DFT results

formula  symmetry  case  theory  remark  result
Nb2TeSe2O13  C2  -  HSE06+D3  -  calculated band gap 2.92 eV
B4 Er1 Ni1  Pbam  -  r²SCAN  4f moments left out  net moment 0.00 μB per atom
Ni2HfGa  Fm-3m  -  r²SCAN  -  bulk modulus 176 GPa
Mg2 Sm1 Zr1  Fm$\bar{3}$m  -  r²SCAN  4f moments left out  largest atomic moment 0.79 μB; magnetisation 0.00 T; size of the spin polarisation at Fermi level 0.0 %; lead of parallel spins over the best other order -34 meV per magnetic atom
As1 Ba1 Ni1  Pnma  -  r²SCAN  -  net moment 0.00 μB per atom
Cs1 F6 K1 Mg2  Fm$\bar{3}$m  -  r²SCAN  -  energy of formation -3.52 eV per atom
As2 Rb3 Y1(100)  Ibam  -  r²SCAN+rVV10  -  ionization potential 1.92 eV
Ca3 Cu2 Si2  Immm  -  r²SCAN  -  density 3.22 g/cm³; energy above competing phases 37 meV/atom; cohesive energy 3.74 eV/atom; states at Fermi level 0.48 per eV per atom
VCr2B4  Immm  -  r²SCAN  -  density 5.76 g/cm³; energy above competing phases 3 meV/atom; cohesive energy 5.78 eV/atom; states at Fermi level 0.60 per eV per atom
BaLa2MgO5  I4/mcm  compare: mixture  GGA-PBEsol  -  volume in PBEsol 15.08 Å³ per atom; formation energy in PBEsol -3.092 eV per atom
LuMg$_2$ Laves phase  -  -  r²SCAN  -  volume 24.7 Å³ per atom
Ni1 Pd2 Tl3 Y3  P$\bar{6}$2m  -  r²SCAN  -  net moment 0.00 μB per atom
Rb2Ca2Mg3(CO3)6  R-3  -  HSE06+D3  -  volume 11.4 Å³ per atom
Al2 Cu1 Zr1  P4/mmm  -  r²SCAN  -  density 5.34 g/cm³; energy above competing phases 77 meV/atom; cohesive energy 4.64 eV/atom; states at Fermi level 0.36 per eV per atom
VTcO6  C2  -  HSE  -  calculated least direct gap 2.73 eV
Cs2LiSbCl6  Fm-3m  -  r²SCAN+rVV10  -  net moment 0.00 μB per atom
K3TeCl  Pnma  -  r²SCAN+rVV10  -  energy of formation -1.60 eV per atom
Ni2 Sb2 Sm1(100)  P4/nmm  -  r²SCAN  on (100), nearest to Ni  energy of CH4's fragments side by side in r2SCAN 0.47 eV
RhIr4CuIn2B2  P4/mbm  -  r²SCAN  -  density 14.85 g/cm³; energy above competing phases 77 meV/atom; cohesive energy 5.71 eV/atom; states at Fermi level 0.27 per eV per atom
As1 Te3  C2/m  no spin  r²SCAN+rVV10  -  density 6.39 g/cm³; cohesive energy 2.59 eV/atom
NiHg  Pm-3m  -  r²SCAN  -  net moment 0.00 μB per atom
Pd1 Y2 Zn1  Fm$\bar{3}$m  -  GGA-PBEsol  -  calculated band gap 0.00 eV
Rb2 Si12 Yb5  P$\bar{4}$m2  -  r²SCAN+rVV10  -  volume 23.2 Å³ per atom
HfO2: monoclinic HfO2 with 1 F, 3 O and 1 Si added, and 1 Hf removed, in charge state −1, structure c874a1  -  -  r²SCAN  -  energy from the start 0.12 eV